Calculated properties

PBEsol+U gives In2CuLiTe3Se (#8) (remark: doubtful: it includes the strain energy of another functional's geometry) an alloy formation enthalpy from the I-42m parent compounds LiCuIn2Te4 and LiCuIn2Se4 of 5.382 meV per atom.